Computed values

Task: estimate the HSE06+D3 result for an ultrathin sheet of Pt$_{3}$TeS$_{4}$Se in R3 (2 monolayers) (remark: doubtful).
Answer: conduction band minimum below the vacuum level 3.80 eV

Task: estimate the HSE06 hybrid DFT result for the In$_{2}$Ga$_{3}$As$_{2}$Sb$_{3}$ (010) surface in Imm2 (8.6 Å slab).
Answer: conduction band minimum below the vacuum level 3.89 eV

Q: What does HISS+SOC give for I-site Br (Br$_\text{I}$) in a sheet of ThNI (thorium nitride iodide) (25% Br doping)?
A: The conduction band minimum below the vacuum level is 2.45 eV.

Q: What does DFT (PBEsol) give for the In$_{5}$P$_{2}$As$_{3}$ (100) surface in C2 (9.5 Å slab)?
A: The conduction band minimum below the vacuum level is 3.98 eV.

Q: What does r2SCAN meta-GGA give for the AuGaS$_{2}$ (010) surface in Cc (4.2 Å slab)?
A: The conduction band minimum below the vacuum level is 3.75 eV.

Task: estimate the rev-vdW-DF2 result for an ultrathin sheet of TiMoS$_{4}$ in Cm (thickness 1 layer).
Answer: conduction band minimum below the vacuum level 6.22 eV

Task: estimate the HSE06+D3 result for an ultrathin sheet of BiSeBr (bismuth selenide bromide) in P6$_{3}$mc (2 monolayers) (remark: doubtful).
Answer: conduction band minimum below the vacuum level 5.12 eV

Q: What does HSE06 hybrid DFT give for an ultrathin sheet of WMoS$_{3}$Se (remark: doubtful)?
A: The conduction band minimum below the vacuum level is 4.24 eV.

Task: estimate the DFT (PBEsol) result for the BeCd$_{2}$ZnS$_{4}$ (11$\bar{2}$0) surface in R3m (5.8 Å slab).
Answer: conduction band minimum below the vacuum level 3.87 eV

Task: estimate the HSE06 hybrid DFT result for the (11-20) surface of MgSc2MnO6 in R-3 (10.5 Å film).
Answer: conduction band minimum below the vacuum level 3.92 eV

Q: What does HSE06 hybrid DFT give for the SrAl$_{2}$Te$_{4}$ (101) surface in P4/nbm (7.7 Å slab)?
A: The conduction band minimum below the vacuum level is 3.33 eV.

Q: What does r²SCAN+rVV10 give for the SrZnOTe (100) surface in Cmc2$_{1}$ (10.6 Å slab)?
A: The conduction band minimum below the vacuum level is 2.57 eV.